Simulation summary

Hf1 S2 Se2 V1 [P3m1] (4 + 4 superlattice) was studied in rMS-RPBEl, where its DOS within ~0.4 eV of EF equals 0.387 states/eV per atom, its spin polarisation near the Fermi level equals 76.38 % and its max. atomic spin moment ms equals 1.417 Bohr magnetons.
Within r2SCAN, As2 Cu2 S1 Se1 [Pmc2₁] (1 + 1 superlattice) is found to have a DOS within ~0.4 eV of EF of 0.095 states/eV per atom.
Nb2Mo2C3 [R3m] (4 + 4 superlattice) was studied in r2SCAN, where its DOS within ~0.4 eV of EF equals 0.395 states/eV per atom.
A15 V3Sn [Pm-3n] was studied in r2SCAN+rVV10, where its DOS within ~0.4 eV of EF equals 1.259 states/eV per atom.
Hf1 N1 Nb2 [P4/nmm] was studied in PBEsol, where its DOS within ~0.4 eV of EF equals 0.793 states/eV per atom.
CsCl-type IrAl was studied in r2SCAN, where its DOS within ~0.4 eV of EF equals 0.308 states/eV per atom.
Within WC, Ag1 Cu2 Pt1 [P2/m] (1 + 1 superlattice) is found to have a DOS within ~0.4 eV of EF of 0.377 states/eV per atom.
Al1 Ge2 Ni2 Si1 [P1] was studied in LDA, where its DOS within ~0.4 eV of EF equals 0.254 states/eV per atom.
Within r2SCAN, NaPoSe2 [I41/amd] is found to have a DOS within ~0.4 eV of EF of 0.209 states/eV per atom.
Ta1 Ti1 [Pm3̄m] (1 + 1 superlattice) was studied in LDA, where its DOS within ~0.4 eV of EF equals 1.685 states/eV per atom.
CuNi [P-3m1] (2 + 2 superlattice) was studied in vdW-DF, where its DOS within ~0.4 eV of EF equals 1.105 states/eV per atom, its spin polarisation near the Fermi level equals -37.18 % and its max. atomic spin moment ms equals 0.378 Bohr magnetons.
Mn1 Ni1 S1 Se1 [P4̄m2] (4 + 4 superlattice) was studied in rev-vdW-DF2 (remark: doubtful: differences from other cells or methods may come from unequal k-meshes, smearings or other settings), where its DOS within ~0.4 eV of EF equals 0.734 states/eV per atom.